## Pd₃Zn₅ [P4/mmm, #123]
r2SCAN results
net spin moment: 0.00 μB/atom

## Cu₃SiTe₄ [I-42m, #121]
r2SCAN+rVV10 results
net spin moment: 0.00 μB/atom

## PbGa₂Te₂Se₂ [Cccm, #66]
r2SCAN+rVV10 results
net spin moment: 0.00 μB/atom

## SrI₄ [P-1, #2]
r2SCAN results
net spin moment: 0.00 μB/atom

## La₃Cu₂Ge₄ [C2/m, #12]
r2SCAN results
net spin moment: 0.00 μB/atom

## 2H-TaSe2 [P63/mmc]
rev-vdW-DF2 results
net spin moment: 0.00 μB/atom

## Ba₃Ge₂Sb₄ [P2₁/c, #14]
r2SCAN+rVV10 results
net spin moment: 0.00 μB/atom

## Ni₄AlGe₃ [Cm, #8]
r2SCAN results
net spin moment: 0.00 μB/atom

## Y₅SiTe₄ [I4/m, #87]
r2SCAN+rVV10 results
net spin moment: 0.00 μB/atom

## La₅CS₄ [C2/m, #12]
r2SCAN results
net spin moment: 0.00 μB/atom

## potassium triniobate [P2₁/c, #14]
HSE06 results
net spin moment: 0.00 μB/atom

## silicon(II) sulfide [Pnma, #62]
optB86b-vdW results
net spin moment: 0.00 μB/atom

## Ni14GaSn [P4/mmm]
r2SCAN results
remark: the magnetic order is undecided
net spin moment: 0.51 μB/atom

## CaGeTe₂ [R-3m, #166]
HSE06 results
net spin moment: 0.00 μB/atom

## CuHg2GaS4 [I-42m]
HSE06 results
net spin moment: 0.00 μB/atom

## Na₂ZnSi₃O₈ [P2₁, #4]
HSE06 results
net spin moment: 0.00 μB/atom

## Rb₄Ni₃F₁₀ [I4/mmm, #139]
r2SCAN+U results
net spin moment: 0.00 μB/atom

## monoclinic gallia
r2SCAN+rVV10 results
net spin moment: 0.00 μB/atom

## NiUO4 [Imma]
r2SCAN+U results
net spin moment: 0.00 μB/atom

## Ca₃Ag₆In₅ [Immm, #71]
r2SCAN results
net spin moment: 0.00 μB/atom

## Mg₄GeSi [R-3m, #166]
HSE06 results
net spin moment: 0.00 μB/atom

## cotunnite hafnium dioxide
r2SCAN results
net spin moment: 0.00 μB/atom

## Ra₃Al₃N₅ [C2/c, #15]
r2SCAN results
net spin moment: 0.00 μB/atom

## Zn₂Ga₂O₅ [R3m, #160]
r2SCAN results
net spin moment: 0.00 μB/atom

## CdGaBO₄ [I-4, #82]
r2SCAN results
net spin moment: 0.00 μB/atom

## NaAc₃Se₄ [Cmmm, #65]
r2SCAN+rVV10 results
net spin moment: 0.00 μB/atom

## Mg₂Ga₂Se₂S₃ [P1, #1]
r2SCAN results
net spin moment: 0.00 μB/atom

## BaLuAgSe₃ [Cmcm, #63]
r2SCAN+rVV10 results
net spin moment: 0.00 μB/atom

## NdTeF [P4/nmm]
r2SCAN results
remark: 4f moments left out
net spin moment: 0.00 μB/atom

## V₂₅O₃₂ [P1, #1]
r2SCAN+U results
net spin moment: 0.00 μB/atom

## pyrite-type cadmium peroxide
r2SCANh results
net spin moment: 0.00 μB/atom

## Mg₄CdTe₅ [P3m1, #156]
HSE06 results
net spin moment: 0.00 μB/atom